clean Ru(0001), reaction Hf(MeCp)2Me2 → C14H19Hf* + H* (by C-H scission; Hf(MeCp)2Me2 = dimethylbis(methylcyclopentadienyl)hafnium) at a full inhibitor layer of aniline (bound by aniline → C6H6N* + ½ H2; 1.9 per nm²), less one molecule per cell,, surface cell area 1.57 nm², p = 10 Pa by transition-state theory on rev-vdW-DF2//r2SCAN+rVV10 (remark: not checked against measurements; assumes that the H is carried off; with estimated vibrations) -> log10 of the net rate per site in s⁻¹, ignoring competing reactions (150 °C) 4.1, log10 of the net rate per site in s⁻¹, ignoring competing reactions (250 °C) 4.1, log10 of the net rate per site in s⁻¹, ignoring competing reactions (350 °C) 4.0
bare Cu(111), reaction C2H2N3* + H2 → triazole + H* at a full inhibitor layer of 1,2,4-triazole (bound by triazole → C2H2N3* + ½ H2; 5.4 per nm²), 1.48 nm² cell, gas at 10 Pa by transition-state theory on r2SCAN+rVV10 (remark: this method missed its lab check on layers' densities and losses; a higher saddle may lie on the way; a lower path may exist; an unconfirmed saddle; with estimated vibrations) -> log10 of the reverse rate constant in s⁻¹ (250 °C) 4.1, log10 of the reaction probability per collision (250 °C) -11.4
clean (100)-oriented TiN surface, reaction [C9H15N2]* + Ru(tmm)(CO)3 → [C9H15N2]Ru(tmm)(CO)2* + CO (Ru(tmm)(CO)3 = tricarbonyl(trimethylenemethane)ruthenium) at a full inhibitor layer of 1,3-diisopropylimidazol-2-ylidene (bound by IiPr → C9H15N2* + ½ H2; 1.7 per nm²), less one molecule per cell,, surface cell area 1.78 nm², p = 10 Pa by transition-state theory on r2SCAN+rVV10 (remark: not checked against measurements; a lower path may exist; an upper limit; from a constrained structure, not a true saddle; other bonds change too; the final products' energy is unknown; the true top may be higher; with estimated vibrations) -> log10 of the net rate per site in s⁻¹, ignoring competing reactions (150 °C) -22.4, log10 of the net rate per site in s⁻¹, ignoring competing reactions (250 °C) -17.2, log10 of the net rate per site in s⁻¹, ignoring competing reactions (350 °C) -14.9
amorphous HfO2 with 6.7 OH per nm², reaction O-H* + Hf(NMe2)4 → O-Hf(NMe2)3* + HNMe2 (Hf(NMe2)4 = tetrakis(dimethylamido)hafnium) at a full inhibitor layer of pinacolborane (bound by HBpin + H* → BC6H12O2* + H2; 3.3 per nm²), less one molecule per cell,, 1.19 nm² cell, gas at 10 Pa by transition-state theory on r2SCAN+rVV10 (remark: not checked against measurements; a surface atom is drawn up, over an unknown barrier; an unconfirmed saddle; one patch of a glass that a learned potential made; with estimated vibrations) -> log10 of the prefactor of the reaction from the adsorbed state in s⁻¹ (250 °C) 9.9, log10 of the rate constant of the reaction from the adsorbed state in s⁻¹ (250 °C) -16.4
amorphous Si3N4 with 4.3×10¹⁴ cm⁻² NH2 and 4.3×10¹⁴ cm⁻² NH, reaction N-H* + Y(MeCp)3 → N-Y(MeCp)2* + MeCpH (Y(MeCp)3 = tris(methylcyclopentadienyl)yttrium), surface cell area 1.16 nm², p = 10 Pa by transition-state theory on HSE06-D3(BJ)//r2SCAN+rVV10 (remark: r2SCAN+rVV10 missed its lab check on sticking probabilities; its edge-sharing tetrahedra may be unusually reactive; one patch of a glass that a learned potential made; the reference surface relaxed to a lower form; the slab has a lower form) -> Arrhenius activation energy of the reaction from the adsorbed state (250 °C) 1.13 eV, log10 of the rate constant of the reaction from the adsorbed state in s⁻¹ (250 °C) 2.2, log10 of the reverse rate constant in s⁻¹ (250 °C) 7.0, log10 of the reaction probability per collision (250 °C) -2.9
clean W(110), reaction MoCl5 → MoCl4* + Cl* at a full inhibitor layer of acetone (bound by acetone → C3H5O* + ½ H2; 4.7 per nm²), surface cell area 1.48 nm², p = 10 Pa by transition-state theory on rev-vdW-DF2//r2SCAN+rVV10 (remark: not checked against measurements; an unconfirmed saddle; each molecule is taken to wait as the bound ion; the adsorbed precursor is ionized, so this holds only at about one per cell; the inhibitors move aside, over an unknown barrier; with estimated vibrations) -> log10 of the rate constant of the reaction from the adsorbed state in s⁻¹ (400 °C) 6.8
clean (001) surface of C54-TiSi2, reaction C6H9* + H2O → hexyne + OH* at a full inhibitor layer of 3-hexyne (bound by hexyne → C6H9* + H*; 2.6 per nm²), surface cell area 1.57 nm², p = 10 Pa by transition-state theory on r2SCAN+rVV10 (remark: this method missed its lab check on layers' densities and losses; the slab has a lower form; with estimated vibrations) -> log10 of the rate constant of desorption of the gaseous product in s⁻¹ (250 °C) 3.6, log10 of the reaction probability per collision (250 °C) -6.6
clean Rh(111), reaction MoO2Cl2 → MoOCl2* + O* at a full inhibitor layer of (dimethylamino)trimethylsilane (bound by SiMe3(NMe2) → SiC5H14N* + ½ H2; 2.0 per nm²), surface cell area 0.99 nm², p = 10 Pa by transition-state theory on optB88-vdW//r2SCAN+rVV10 (remark: not checked against measurements; its electronic state is in doubt; r2SCAN+rVV10's magnetism here may be an artefact; the inhibitors move aside, over an unknown barrier; with estimated vibrations) -> log10 of the rate constant of the reaction from the adsorbed state in s⁻¹ (400 °C) 3.0
AlN(0001), with NH2 on three in four of the top Al atoms and NH3 on the rest, carrying the product of Ru(PhEt)(Et-chd) → Ru(PhEt)* + Et-chd, reaction Ru(PhEt)* + H2 → Ru(H2)* + PhEt (with the co-reactant's H-H bond parted), 1.00 nm² surface unit cell by rev-vdW-DF2//r2SCAN+rVV10 (remark: not checked against measurements; a higher saddle may lie on the way; a lower path may exist; the polar slab has an unscreened field; the precursor's own reaction is doubtful) -> transition-state energy (relative to the separated reactants) 0.81 eV
amorphous SiO2 slab bearing 4.1 surface Si-CH3 groups per nm², reaction Ru(PhEt)(Et-chd) → Ru(PhEt)* + Et-chd (Ru(PhEt)(Et-chd) = (1-ethyl-1,4-cyclohexadiene)(ethylbenzene)ruthenium), surface cell area 1.45 nm², p = 10 Pa by transition-state theory on rev-vdW-DF2//r2SCAN+rVV10 (remark: this method missed its lab check on sticking probabilities; a lower path may exist; an upper limit; from a constrained structure, not a true saddle; may include the release of crowding strain; one patch of a glass that a learned potential made; the slab may have a lower form; with estimated vibrations) -> log10 of the net rate per site in s⁻¹, ignoring competing reactions (150 °C) -32.5, log10 of the net rate per site in s⁻¹, ignoring competing reactions (250 °C) -27.0, log10 of the net rate per site in s⁻¹, ignoring competing reactions (350 °C) -23.3, log10 of the net rate per site in s⁻¹, ignoring competing reactions (450 °C) -20.6
Ge(100)-p(2×2) (bare surface, buckled dimers), reaction Ge2H6 → GeH2(GeH3)* + H*, 1.28 nm² surface unit cell by r2SCAN+rVV10 -> zero-point correction to the transition-state energy (relative to the separated reactants) -0.08 eV
model of the native oxide film on cobalt, wurtzite CoO(0001) with bridging OH at a surface density of 5.7 nm⁻², reaction SiMe2(NMe2)2 → SiMe2(NMe2)* + NMe2* (SiMe2(NMe2)2 = bis(dimethylamino)dimethylsilane), 1.40 nm² surface unit cell by r2SCAN+rVV10 -> length of the new Si-O bond in the product 1.67 Å, length of the new N-Co bond in the product 1.97 Å
clean Mo(110), full inhibitor layer of pinacolborane (bound by HBpin → BC6H12O2* + ½ H2), 1.54 nm² slab cell, inhibitor loading 2.6 molecules/nm² by RPBE//r2SCAN+rVV10 (remark: r2SCAN+rVV10 missed its lab check on layers' densities and losses) -> mean reaction energy per molecule 0.26 eV
Si(100)-(2×1), with one H on each dimer atom, carrying the product of Si-H* + Mo(NMe2)4 → Si-Mo(NMe2)3* + HNMe2, reaction Mo(NMe2)3* + H2 → MoH(NMe2)2* + HNMe2, 1.18 nm² surface unit cell by HSE06-D3(BJ)//r2SCAN+rVV10 (remark: not checked against measurements; a lower path may exist; the precursor's own reaction is doubtful) -> activation barrier (from the adsorbed state) 1.04 eV, transition-state energy (relative to the separated reactants) 0.91 eV
amorphous MoO3 with 4.1 OH per nm² (a model of molybdenum's native oxide), reaction C4H12NOSi* + H2 → C4H13NOSi + H* at a full inhibitor layer of bis(dimethylamino)dimethylsilane (bound by SiMe2(NMe2)2 + H* → SiC4H12N* + C2H7N; 2.0 per nm²), 1.46 nm² cell by r2SCAN+rVV10 (remark: this method missed its lab check on layers' densities and losses; one patch of a glass that a learned potential made) -> activation barrier (from the adsorbed state) 2.01 eV, transition-state energy (relative to the separated reactants) 1.87 eV, reaction energy (from the separated reactants to the adsorbed products) 0.56 eV, reaction energy (from the separated reactants to the separated products) 2.11 eV, desorption energy of the gaseous product 1.56 eV
bare c-TaN(100) (distorted), HfCl4 adsorbed on a full inhibitor layer of ethanol (bound by EtOH → C2H5O* + ½ H2; 7.8 per nm²), less one molecule per cell,, 1.54 nm² surface unit cell by r2SCAN+rVV10 (remark: not checked against measurements; its electronic state is in doubt; the adsorbed precursor has a lower state, perhaps behind a barrier; the ideal slab's distortion is peculiar to this cell) -> molecular adsorption energy (negative if bound) -0.40 eV
non-crystalline Al2O3 with 7.2 surface OH groups per square nanometer, GaCl3 adsorbed on a full inhibitor layer of aniline (bound by aniline + OH* → C6H6N* + H2O; 4.5 per nm²), less one molecule per cell,, surface cell area 1.11 nm², p = 10 Pa by transition-state theory on optB88-vdW//r2SCAN+rVV10 (remark: not checked against measurements; it binds more strongly between the inhibitors; one patch of a glass that a learned potential made; rates may be too high at low temperature; the slab has a lower form; with estimated vibrations) -> log10 of the equilibrium fractional coverage by the intact molecule, ignoring reactions (250 °C) -2.0
Si0.5Ge0.5(100), with OH on each dimer's Si and H on its Ge, on alternate sides of the row, reaction O-H* + RuO4 → O-RuO3(OH)*, 1.22 nm² cell by rev-vdW-DF2//r2SCAN+rVV10 (remark: r2SCAN+rVV10 missed its lab check on barriers; a lower path may exist; a lower, reacted state exists; an electron probably moves on adsorption; one random arrangement of the alloy) -> activation barrier (from the adsorbed state) 0.48 eV
clean WC(0001) (W-terminated), reaction Ru(tmm)(CO)3 → Ru(tmm)(CO)2* + CO* (Ru(tmm)(CO)3 = tricarbonyl(trimethylenemethane)ruthenium) at a full inhibitor layer of aniline (bound by aniline → C6H6N* + ½ H2; 3.4 per nm²), less one molecule per cell,, 0.88 nm² surface unit cell by r2SCAN+rVV10 (remark: a spectator ligand has slipped on or left its metal; the layer has a lower form) -> Bader charge of the reacting W atom at the transition state 1.30 e, Bader charge of the reacting Ru atom at the transition state 0.90 e, Bader charge of the reacting C atom at the transition state -0.35 e